Calculated properties

When the (110) surface of C1b NiMnSb (4.2 Å slab) is calculated with DFT-PBE, the surface energy is 1.16 J/m2.
We ran DFT (LDA) on Co2HfSi2 in I4/mmm and found that its density of states within about 0.2 eV of the Fermi level is 0.519 states/eV per atom.
We ran DFT-PBEsol on LaFeO3 in R-3c and found that its lattice constant a is 5.446 Å, its lattice constant c is 13.12 Å, its density is 7.177 g/cm³, its mean distance to the nearest neighbour is 2.038 Å and its mean distance from La to its 9 nearest neighbours is 2.624 Å. As measured, LaFeO3 (orthorhombic perovskite, Pbnm, Pnma) has a density of 6.705 g/cm³ (powder, XRD Rietveld refinement).
When a sheet of Sb4Se3Te3 in Pm (2 layers) is calculated with HSE06@PBE (remark: doubtful), the ionization energy is 4.58 eV.
When the (11-20) surface of ZrVWC2 in R3m (4.6 Å slab) is calculated with DFT-r2SCAN, the work function is 3.44 eV.
When In substituting for Fe in FeI2 in P-3m1 (1 in 8) is calculated with r2SCAN+rVV10, the density of states within about 0.4 eV of the Fermi level is 0.567 states/eV per atom, the spin polarisation near the Fermi level is -41.38 %, the net spin moment of the cell is 4.375 μB and the largest spin moment on one atom is 3.484 μB.
When a neutral Cu interstitial in InAlN2 in P3m1 (36-atom cell) is calculated with DFT-PBEsol, the largest shift of a host atom is 0.154 Å.
We ran DFT-r2SCAN on Mn substituting for Ti in Ti2CoNiSi8 in Cmmm (1 in 4) (remark: doubtful: it includes the strain energy of another functional's geometry) and found that its substitution energy is 1.36 eV.